DFT results

UIrSi (No. 62) | DFT-r2SCAN | N(E<sub>F</sub>) with SOC: 0.42 per eV per atom
Y<sub>2</sub>AuSb<sub>4</sub> (No. 115) | r²SCAN+rVV10 | N(E<sub>F</sub>) with SOC: 0.39 per eV per atom
Hf<sub>2</sub>Pt<sub>9</sub>In (No. 123) | DFT-r2SCAN | N(E<sub>F</sub>) with SOC: 0.37 per eV per atom
CaBiO<sub>3</sub> (No. 148) | DFT-r2SCAN | N(E<sub>F</sub>) with SOC: 0.14 per eV per atom
Ta<sub>2</sub>Mo (No. 139) | DFT-r2SCAN | N(E<sub>F</sub>) with SOC: 0.90 per eV per atom
CaPtBr<sub>5</sub> (No. 15) | r²SCAN+rVV10 | N(E<sub>F</sub>) with SOC: 0.11 per eV per atom
CrPd<sub>4</sub>Au (No. 47) | DFT-r2SCAN | N(E<sub>F</sub>) with SOC: 1.00 per eV per atom
PaTc<sub>2</sub>Ga (No. 123) | DFT-r2SCAN | N(E<sub>F</sub>) with SOC: 0.95 per eV per atom
Pd<sub>15</sub>InSn<sub>4</sub> (No. 123) | DFT-r2SCAN | N(E<sub>F</sub>) with SOC: 0.47 per eV per atom
BiHfTe (No. 166) | r²SCAN+rVV10 | N(E<sub>F</sub>) with SOC: 0.46 per eV per atom
Ca<sub>2</sub>AuZn<sub>4</sub>Ge<sub>3</sub> (No. 115) | DFT-r2SCAN | N(E<sub>F</sub>) with SOC: 0.24 per eV per atom
HfTi2As (Cmcm) | DFT-r2SCAN | N(E<sub>F</sub>) with SOC: 0.59 per eV per atom
BaCaAu<sub>2</sub>Al<sub>2</sub> (No. 164) | DFT-r2SCAN | N(E<sub>F</sub>) with SOC: 0.73 per eV per atom
ScRh<sub>2</sub>PtB (No. 123) | DFT-r2SCAN | N(E<sub>F</sub>) with SOC: 0.03 per eV per atom | cohesive energy including spin-orbit coupling: 6.01 eV/atom
Ti<sub>10</sub>CuSb<sub>5</sub> (No. 97) | DFT-r2SCAN | N(E<sub>F</sub>) with SOC: 0.66 per eV per atom
Sr<sub>2</sub>Pd<sub>4</sub>GaSb<sub>3</sub> (No. 115) | DFT-r2SCAN | N(E<sub>F</sub>) with SOC: 0.53 per eV per atom
Nb<sub>2</sub>Co<sub>3</sub>Ir (No. 194) | DFT-r2SCAN | N(E<sub>F</sub>) with SOC: 1.20 per eV per atom | cohesive energy including spin-orbit coupling: 5.71 eV/atom
La<sub>4</sub>Sn<sub>2</sub>Si (No. 12) | DFT-r2SCAN | N(E<sub>F</sub>) with SOC: 0.49 per eV per atom
Sr<sub>2</sub>Pd<sub>12</sub>Sb<sub>7</sub> (No. 147) | DFT-r2SCAN | N(E<sub>F</sub>) with SOC: 0.48 per eV per atom
Sr<sub>3</sub>MgAu<sub>3</sub> (No. 12) | DFT-r2SCAN | N(E<sub>F</sub>) with SOC: 0.51 per eV per atom
NpRuSbH<sub>2</sub> (No. 63) | DFT-r2SCAN | N(E<sub>F</sub>) with SOC: 0.36 per eV per atom
Mn2TaTe6 (C2/m) | r²SCAN+rVV10 | N(E<sub>F</sub>) with SOC: 0.38 per eV per atom
PdPtZn (No. 65) | DFT-r2SCAN | N(E<sub>F</sub>) with SOC: 0.42 per eV per atom
HfZr<sub>3</sub>Mn<sub>8</sub> (No. 160) | DFT-r2SCAN | N(E<sub>F</sub>) with SOC: 0.71 per eV per atom | cohesive energy including spin-orbit coupling: 4.19 eV/atom
LaIr<sub>2</sub>GeP (No. 129) | DFT-r2SCAN | N(E<sub>F</sub>) with SOC: 0.43 per eV per atom
MgZrIr2 (P4/mmm) | DFT-r2SCAN | N(E<sub>F</sub>) with SOC: 0.17 per eV per atom | cohesive energy including spin-orbit coupling: 5.80 eV/atom
Cu<sub>2</sub>Te<sub>2</sub>Se (No. 2) | DFT-r2SCAN | N(E<sub>F</sub>) with SOC: 0.23 per eV per atom
CrPtZn<sub>2</sub> (No. 225) | DFT-r2SCAN | N(E<sub>F</sub>) with SOC: 0.22 per eV per atom | cohesive energy including spin-orbit coupling: 3.27 eV/atom
CaZrSb<sub>2</sub> (No. 160) | r²SCAN+rVV10 | N(E<sub>F</sub>) with SOC: 0.26 per eV per atom
Mg<sub>8</sub>PtSn<sub>2</sub> (No. 71) | DFT-r2SCAN | N(E<sub>F</sub>) with SOC: 0.27 per eV per atom
FePt12Ga3 (P4/mmm) | DFT-r2SCAN | N(E<sub>F</sub>) with SOC: 0.65 per eV per atom
Hf<sub>2</sub>TiFe<sub>3</sub> (No. 123) | DFT-r2SCAN | N(E<sub>F</sub>) with SOC: 0.31 per eV per atom | cohesive energy including spin-orbit coupling: 5.22 eV/atom